Y3Pt2Ga9 (Immm) was studied in r²SCAN, where its percent a-axis strain at 1% volumetric strain equals 0.31, its percentage b-axis strain at 1% volumetric strain equals 0.44 and its percentage change in lattice constant c for a volume change of 1% equals 0.25.

Within r²SCAN, delta-AuSn (P63/mmc) is found to have a percent a-axis strain at 1% volumetric strain of 0.37 and a percentage change in lattice constant c for a volume change of 1% of 0.26.

manganese gallium selenide (MnGa2Se4) (I-4, no. 82) was studied in r²SCAN, where its percent a-axis strain at 1% volumetric strain equals 0.39 and its percentage change in lattice constant c for a volume change of 1% equals 0.23.

Within r2SCAN+U+rVV10, VBr3 (P-1) is found to have a percent a-axis strain at 1% volumetric strain of 0.21, a percentage b-axis strain at 1% volumetric strain of 0.21 and a percentage change in lattice constant c for a volume change of 1% of 0.48.

Within r²SCAN, Y5Ir3 (P4/ncc) is found to have a percent a-axis strain at 1% volumetric strain of 0.29 and a percentage change in lattice constant c for a volume change of 1% of 0.43.

Within r²SCAN, BaPtSn3 (I4mm, no. 107) is found to have a percent a-axis strain at 1% volumetric strain of 0.35 and a percentage change in lattice constant c for a volume change of 1% of 0.31.

LuAlO3 (Pnma) was studied in r²SCAN, where its percent a-axis strain at 1% volumetric strain equals 0.34, its percentage b-axis strain at 1% volumetric strain equals 0.35 and its percentage change in lattice constant c for a volume change of 1% equals 0.31.

MgZn2-type Cu2Cd was studied in r²SCAN, where its percent a-axis strain at 1% volumetric strain equals 0.33 and its percentage change in lattice constant c for a volume change of 1% equals 0.33.

Within r²SCAN, SrCu(SeO3)2 (C2/c, no. 15) is found to have a percent a-axis strain at 1% volumetric strain of 0.60, a percentage b-axis strain at 1% volumetric strain of 0.22 and a percentage change in lattice constant c for a volume change of 1% of 0.18.

Nb10Ga6C (P-31m, no. 162) was studied in r²SCAN, where its percent a-axis strain at 1% volumetric strain equals 0.30 and its percentage change in lattice constant c for a volume change of 1% equals 0.39.

Ba3SrSn2O6 (P-3m1) was studied in r²SCAN, where its percent a-axis strain at 1% volumetric strain equals 0.35 and its percentage change in lattice constant c for a volume change of 1% equals 0.30.

Within r²SCAN, Mo3Se4 (R-3, no. 148) is found to have a percent a-axis strain at 1% volumetric strain of 0.39 and a percentage change in lattice constant c for a volume change of 1% of 0.23.

Within r²SCAN, Al5C3N (P63mc, no. 186) is found to have a percent a-axis strain at 1% volumetric strain of 0.33 and a percentage change in lattice constant c for a volume change of 1% of 0.34.

Ca4SmO(BO3)3 (Cm) was studied in r²SCAN, where its percent a-axis strain at 1% volumetric strain equals 0.32, its percentage b-axis strain at 1% volumetric strain equals 0.34 and its percentage change in lattice constant c for a volume change of 1% equals 0.35.

Within r²SCAN, BaMg2Ge2 (I4/mmm, no. 139) is found to have a percent a-axis strain at 1% volumetric strain of 0.29 and a percentage change in lattice constant c for a volume change of 1% of 0.42.

Within r2SCAN+U, iron(II) oxide (FeO) (C2/m, no. 12) is found to have a percent a-axis strain at 1% volumetric strain of 0.44, a percentage b-axis strain at 1% volumetric strain of 0.24 and a percentage change in lattice constant c for a volume change of 1% of 0.31.

Within r²SCAN, niobium phosphide (NbP) (I41md, no. 109) is found to have a percent a-axis strain at 1% volumetric strain of 0.28 and a percentage change in lattice constant c for a volume change of 1% of 0.44.

Within r²SCAN, Sr6YSc(BO3)6 (R-3, no. 148) is found to have a percent a-axis strain at 1% volumetric strain of 0.38 and a percentage change in lattice constant c for a volume change of 1% of 0.23.

Within r2SCAN+rVV10, BaNiO3-type barium titanium selenide is found to have a percent a-axis strain at 1% volumetric strain of 0.35 and a percentage change in lattice constant c for a volume change of 1% of 0.31.

molybdenum diphosphide (MoP2) (Cmc21, no. 36) was studied in r²SCAN, where its percent a-axis strain at 1% volumetric strain equals 0.37, its percentage b-axis strain at 1% volumetric strain equals 0.27 and its percentage change in lattice constant c for a volume change of 1% equals 0.36.

Within r²SCAN, Mg2B24C (P-4n2, no. 118) is found to have a percent a-axis strain at 1% volumetric strain of 0.33 and a percentage change in lattice constant c for a volume change of 1% of 0.35.

Within r²SCAN, Ag2ZnSiO4 (Pc, no. 7) is found to have a percent a-axis strain at 1% volumetric strain of 0.17, a percentage b-axis strain at 1% volumetric strain of 0.65 and a percentage change in lattice constant c for a volume change of 1% of 0.24.

Within r²SCAN, CaNb4O11 (P6322, no. 182) is found to have a percent a-axis strain at 1% volumetric strain of 0.37 and a percentage change in lattice constant c for a volume change of 1% of 0.27.

Within r2SCAN+U, orthorhombic gadolinium nickelate (remark: In frozen waves, with the same functional and other k-points, the mode nearest to the one at 321i cm⁻¹ lies at 257i, so that frequency is doubtful) is found to have a percent a-axis strain at 1% volumetric strain of 0.48, a percentage b-axis strain at 1% volumetric strain of 0.26 and a percentage change in lattice constant c for a volume change of 1% of 0.26.

stannite Cu2CdSiTe4 was studied in r2SCAN+rVV10, where its percent a-axis strain at 1% volumetric strain equals 0.32 and its percentage change in lattice constant c for a volume change of 1% equals 0.36.

Within r²SCAN, tricopper silicide (Cu3Si) (Pmmn, no. 59) is found to have a percent a-axis strain at 1% volumetric strain of 0.26, a percentage b-axis strain at 1% volumetric strain of 0.36 and a percentage change in lattice constant c for a volume change of 1% of 0.38.

InAsS (P21/m) was studied in r2SCAN+rVV10, where its percent a-axis strain at 1% volumetric strain equals 0.49, its percentage b-axis strain at 1% volumetric strain equals 0.29 and its percentage change in lattice constant c for a volume change of 1% equals 0.25.

thallium(I) oxide (Tl2O) (R-3m, no. 166) was studied in r2SCAN+rVV10, where its percent a-axis strain at 1% volumetric strain equals 0.20 and its percentage change in lattice constant c for a volume change of 1% equals 0.61.

Within r²SCAN, Ag3BiSe4 (C2/m, no. 12) is found to have a percent a-axis strain at 1% volumetric strain of 0.05, a percentage b-axis strain at 1% volumetric strain of 0.45 and a percentage change in lattice constant c for a volume change of 1% of 0.50.

Y2Ge2O7 (P43212) was studied in r²SCAN, where its percent a-axis strain at 1% volumetric strain equals 0.34 and its percentage change in lattice constant c for a volume change of 1% equals 0.33.

La2TiO5 (Pnma) was studied in r²SCAN, where its percent a-axis strain at 1% volumetric strain equals 0.34, its percentage b-axis strain at 1% volumetric strain equals 0.20 and its percentage change in lattice constant c for a volume change of 1% equals 0.46.

TlSe-type InGaTe2 (I4/mcm) was studied in r2SCAN+rVV10, where its percent a-axis strain at 1% volumetric strain equals 0.41 and its percentage change in lattice constant c for a volume change of 1% equals 0.19.